First-principles data

DFT-r2SCAN run on CePt₂Sn₂ in No. 129 finished: formation energy per atom = -0.91 eV per atom
r2SCAN+U run on ZnFe₄GaO₈ in No. 160 finished: formation energy per atom = -1.74 eV per atom
r2SCAN+rVV10 run on KSbO₂ in No. 15 finished: formation energy per atom = -1.70 eV per atom
r2SCAN+rVV10 run on Rb₂CuVCl₆ in No. 12 finished: formation energy per atom = -1.78 eV per atom
DFT-r2SCAN run on ScTaOs₂ in No. 225 finished: formation energy per atom = -0.61 eV per atom
r2SCAN+U run on Cs2FeSiO4 in Pc finished: formation energy per atom = -2.28 eV per atom
r2SCAN+rVV10 run on Mg2ZrBr6 in P21/m finished: formation energy per atom = -1.62 eV per atom
DFT-HSE06 run on LuAlO3 in I41/a finished: formation energy per atom = -3.42 eV per atom
DFT-r2SCAN run on GdY₃Au₄ in No. 229 finished: formation energy per atom = -0.90 eV per atom
r2SCAN+D4 run on WIrGa in No. 216 finished: formation energy per atom = -0.24 eV per atom
DFT-r2SCAN run on SrNi(CN)4 in C2/m finished: formation energy per atom = -0.15 eV per atom
r2SCAN+U+rVV10 run on Fe₅O₃Cl₉ in No. 38 finished: formation energy per atom = -1.18 eV per atom
r2SCAN+rVV10 run on cobalt dichloride in No. 14 finished: formation energy per atom = -0.93 eV per atom [expt.: CoCl2 (CdCl2 type, R-3m): formation enthalpy = -313 kJ/mol]
DFT-r2SCAN run on PdSb2O6 in P42/mnm finished: formation energy per atom = -1.23 eV per atom
r2SCAN+rVV10 run on Cs₂Fe₅O₉ in No. 164 finished: formation energy per atom = -1.71 eV per atom
DFT-r2SCAN run on Chevrel-phase ZnMo₆Se₈ finished: formation energy per atom = -0.57 eV per atom
r2SCAN+D3 run on BiSbS₃ in No. 62 finished: formation energy per atom = -0.39 eV per atom
r2SCAN+rVV10 run on lithium indium sulfide in No. 33 finished: formation energy per atom = -1.12 eV per atom
DFT-r2SCAN run on Ir2BeAl in P4/mmm finished: formation energy per atom = -0.85 eV per atom
DFT-PBE run on CaCuSi in P63/mmc finished: formation energy per atom = -0.39 eV per atom
r2SCAN+rVV10 run on BaPtSb in No. 187 finished: formation energy per atom = -1.07 eV per atom
r2SCAN+rVV10 run on CsTl2VO4 in P21/m finished: formation energy per atom = -1.93 eV per atom
DFT-r2SCAN run on Hf2Rh2BiAs in P-4m2 finished: formation energy per atom = -0.86 eV per atom
DFT-r2SCAN run on filled skutterudite LaFe4As12 in Im-3 finished: formation energy per atom = -0.33 eV per atom